Calculated properties

Calculations on OH⁻-mediated Si–Si scission of SiH3-SiH3 (a cluster representing silicon) in aqueous medium (6 added explicit waters, c(etchant) = 1 mol/L, along the associative path) with B3LYP-D4/C-PCM (remark: this method missed its lab check) yield a free energy rise between the two structures that determine the ωB97M-V barrier (25 °C) of 57.6 kJ/mol.

Calculations on W-N scission by OH⁻ at an oxidized W nitride surface (aqueous, cluster model WO2(OH)-NHWO2OH) (3 extra explicit H2O, [etchant] = 1 M, hydrolysis pathway) with B3LYP-D4/C-PCM (remark: this method missed its lab check; the metal has fewer neighbors than in many solids, so may react far more easily than its film; the metal may hold too few waters; ωB97M-V's barriers on metals are below measured ones; forms with a further bridge, which can be much lower, were left out) yield a free energy rise between the two structures that determine the ωB97M-V barrier (25 °C) of 5.8 kJ/mol.

Calculations on Si–O bond cleavage in the silicon oxynitride cluster model Si(OH)3-OSi(NH2)3 by F⁻ in aqueous solution (3 added explicit waters, c(etchant) = 1 mol/L, along the associative path) with B3LYP-D4/C-PCM (remark: this method missed its lab check) yield a free energy rise between the two structures that determine the ωB97M-V barrier (25 °C) of 64.7 kJ/mol.

With B3LYP-D4/C-PCM, we obtain for Ge–Si bond oxidation by peracetic acid in water (GeH2F–SiH3 cluster model of SiGe) (stepwise oxidative pathway, 1 M etchant, 3 added explicit waters) (remark: this method missed its lab check; ωB97M-V's barriers for Ge and SiGe are far above those from measured etch rates) a free energy rise between the two structures that determine the ωB97M-V barrier (25 °C) of 77.5 kJ/mol.

Calculations on the breaking of the Ge-O bond in a cluster model of SiGe oxide, Ge(OH)F2-OSiH3, on reaction with H3PO4 in the aqueous phase (3 added explicit waters, c(etchant) = 1 mol/L, along the associative path) with B3LYP-D4/C-PCM (remark: this method missed its lab check) yield a free energy rise between the two structures that determine the ωB97M-V barrier (25 °C) of 40.3 kJ/mol.

With B3LYP-D4/C-PCM, we obtain for Ge–Si bond scission in aqueous Ge(SiH3)3-SiH3, a molecular model of SiGe, by H2O with the aid of H3PO4 (3 more waters included explicitly, 1 mol dm⁻³ etchant, proceeds directly with no adduct) (remark: this method missed its lab check; ωB97M-V's barriers for Ge and SiGe are far above those from measured etch rates) a free energy rise between the two structures that determine the ωB97M-V barrier (25 °C) of 196.5 kJ/mol.

With B3LYP-D4/C-PCM, we obtain for the aqueous cleavage of the Sn-O bond of Sn(CH3)2(OH)-OSn(OH)2CH3 (a cluster model of a tin-oxo resist) by HF with H3O⁺ (3 further explicit waters, etchant at 1 mol/L, its parts already together, a path on which the metal first binds the new group) (remark: this method missed its lab check; a lower path may exist; the metal has fewer neighbors than in many solids, so may react far more easily than its film; the metal may hold too few waters; ωB97M-V's barriers on metals are below measured ones; forms with a further bridge, which can be much lower, were left out) a free energy rise between the two structures that determine the ωB97M-V barrier (25 °C) of 49.9 kJ/mol.

Calculations on the H3O⁺-assisted aqueous reaction of HF with the low-k SiOCH model cluster Si(OH)F2-CH3 that breaks the Si–C bond (explicit solvation by 3 extra waters, 1 molar etchant in preassociated form, associative channel) with B3LYP-D4/C-PCM (remark: this method missed its lab check) yield a free energy rise between the two structures that determine the ωB97M-V barrier (25 °C) of 163.7 kJ/mol.

With B3LYP-D4/C-PCM, we obtain for HF2⁻ attack on a SiF3-OSi(OH)3 cluster representing SiO2 with Si–O bond rupture in aqueous medium (no additional explicit waters, 1 M etchant, associative pathway) (remark: this method missed its lab check; with so few waters the barrier may be far off) a free energy rise between the two structures that determine the ωB97M-V barrier (25 °C) of 74.3 kJ/mol.

With B3LYP-D4/C-PCM, we obtain for the wet-etch step in which water cleaves the Ti-O bond of TiF3-OSi(OH)3 (cluster model of Ti silicate) (model with 3 extra explicit waters, bond hydrolysis in pure water) (remark: this method missed its lab check; rough, as its top isn't a saddle; the metal has fewer neighbors than in many solids, so may react far more easily than its film; the metal may hold too few waters; ωB97M-V's barriers on metals are below measured ones; forms with a further bridge, which can be much lower, were left out) a free energy rise between the two structures that determine the ωB97M-V barrier (25 °C) of 37.8 kJ/mol.

Calculations on the aqueous cleavage of the Ge-Si bond of GeH2-Si on an edge of a ten-atom cage cut from silicon and capped with H, as on a (100) face, with Si elsewhere (a cluster model of SiGe) by F⁻ (3 more waters included explicitly, 1 mol dm⁻³ etchant, proceeds directly with no adduct) with B3LYP-D4/C-PCM (remark: this method missed its lab check; ωB97M-V's barriers for Ge and SiGe are far above those from measured etch rates) yield a free energy rise between the two structures that determine the ωB97M-V barrier (25 °C) of 170.3 kJ/mol.

With B3LYP-D4/C-PCM, we obtain for the aqueous oxidation of the Ge-Si bond of Ge(OH)2-Si on an edge of a ten-atom cage cut from silicon and capped with H, as on a (100) face, with Si elsewhere (a cluster model of SiGe) by peracetic acid (stepwise oxidative pathway, 1 M etchant, 3 added explicit waters) (remark: this method missed its lab check; ωB97M-V's barriers for Ge and SiGe are far above those from measured etch rates) a free energy rise between the two structures that determine the ωB97M-V barrier (25 °C) of 83.8 kJ/mol.

Calculations on the aqueous cleavage of the Si-H bond of Si-H at a corner of a ten-atom cage cut from silicon and capped with H, as on a (111) face (a cluster model of silicon) by water (helped by H3PO4) (3 added explicit waters, c(etchant) = 1 mol/L, along the associative path) with B3LYP-D4/C-PCM (remark: this method missed its lab check) yield a free energy rise between the two structures that determine the ωB97M-V barrier (25 °C) of 167.1 kJ/mol.

Calculations on the aqueous cleavage of the Si-N bond of Si(NH2)3-NH2 (a cluster model of silicon nitride) by HF2⁻ (4 further explicit waters, etchant at 1 mol/L, associative path) with B3LYP-D4/C-PCM (remark: this method missed its lab check; ωB97M-V's Si-N barriers are far below those from measured etch rates) yield a free energy rise between the two structures that determine the ωB97M-V barrier (25 °C) of 31.4 kJ/mol.

With B3LYP-D4/C-PCM, we obtain for the B-O hydrolysis step in the dissolution of borosilicate glass by liquid water (cluster model B(OH)2-OSi(OH)3) (in neat water with 4 additional explicit waters, associative route) (remark: this method missed its lab check) a free energy rise between the two structures that determine the ωB97M-V barrier (25 °C) of 47.6 kJ/mol.

Calculations on the aqueous cleavage of the Ge-Ge bond of GeH2-Ge on an edge of a ten-atom cage cut from germanium and capped with H, as on a (100) face (a cluster model of germanium) by F⁻ (3 further explicit waters, etchant at 1 mol/L, direct path with no adduct) with B3LYP-D4/C-PCM (remark: this method missed its lab check; ωB97M-V's barriers for Ge and SiGe are far above those from measured etch rates) yield a free energy rise between the two structures that determine the ωB97M-V barrier (25 °C) of 171.2 kJ/mol.

With B3LYP-D4/C-PCM, we obtain for acid hydrolysis of the Si–N bond in the silicon nitride cluster model SiF3-N(SiH3)2 by H3O⁺ in aqueous solution (6 added explicit waters, c(etchant) = 1 mol/L, along the associative path) (remark: this method missed its lab check; probably too high, as the hydronium must stay beside the bond; ωB97M-V's Si-N barriers are far below those from measured etch rates) a free energy rise between the two structures that determine the ωB97M-V barrier (25 °C) of 43.4 kJ/mol.

Calculations on OH⁻ attack, with N(CH3)4⁺, on the Si-Si bond of SiF-Si in water, at a corner site of a ten-atom Si cluster capped with H that models a Si(111) surface (explicit solvation by 3 extra waters, 1 molar etchant in preassociated form, associative channel) with B3LYP-D4/C-PCM (remark: this method missed its lab check) yield a free energy rise between the two structures that determine the ωB97M-V barrier (25 °C) of 52.0 kJ/mol.